[DFT-r2SCAN] Sc₂NiIrAl₄ intermetallic (space group Amm2), (100) face, half a plane of Al termination above Al and ScIr: WF = 4.08 eV
[DFT-r2SCAN] CaFe4Al8 (space group I4/mmm), (110) surface, ending in 2 Al over 2 Al and 2 Fe: WF = 4.06 eV
[DFT-r2SCAN] Sc₄Mg₃Ni intermetallic (space group P4/mmm), (101) face, half a plane of Mg termination above Sc and Mg: WF = 3.30 eV
[DFT-r2SCAN] yttrium germanide Y₃Ge₇ (space group Cmmm), (001) face, Ge (out of 5 Ge) termination above Y₃Ge₂: WF = 4.16 eV
[DFT-r2SCAN] (101̄1)-oriented elemental ruthenium surface (space group P6₃/mmc), Ru termination above Ru and Ru: WF = 4.77 eV; vs lab value: Ru (hcp, P63/mmc): work function 4.71 eV (298 K)
[DFT-r2SCAN] YMn₈Fe₄ intermetallic (space group Cm), (201̄) face, 2 Mn termination above Mn: WF = 3.92 eV
[DFT-r2SCAN] Hf3Zn3N (space group Fd-3m), (110) surface, ending in Zn over N (out of ZnN), 2 Hf and Hf2Zn3N: WF = 4.22 eV
[DFT-r2SCAN] Sc₃Ni₂Zn₃ intermetallic (space group P6̄2m), (112̄0) face, Sc termination above 2 Ni: WF = 3.87 eV
[DFT-r2SCAN] magnesium niobium oxide Mg₃Nb₆O₁₁ (space group P3̄m1), (0001) face, Mg termination above Mg and 3 O: WF = 3.46 eV
[DFT-r2SCAN] aluminum vanadium oxide AlV₂O₄ (space group I4₁/amd), (101) face, V termination above Al: WF = 3.74 eV
[DFT-r2SCAN] tantalum sulfide Ta₂S (space group Pbcm), (001) face, Ta termination above S: WF = 4.29 eV
[DFT-r2SCAN] Ca2Au2Pb (space group P4/mbm), (110) surface, ending in half a plane of Ca over Au: WF = 3.06 eV
[DFT-r2SCAN] calcium aluminum germanide CaAl₂Ge₂ (space group P3̄m1), (101̄0) face, AlGe termination above AlGe: WF = 5.15 eV
[DFT-r2SCAN] calcium chromium phosphide CaCr₂P₂ (space group I4/mmm), (001) face, half a plane of Ca termination above P: WF = 2.41 eV
[DFT-r2SCAN] SnNb5Se8 (space group C2/m), (201) surface, ending in half a plane of Sn over Se: WF = 4.20 eV
[DFT-r2SCAN] BaCuSn₂ intermetallic (space group Cmcm), (010) face, half a plane of Ba termination above Sn: WF = 2.34 eV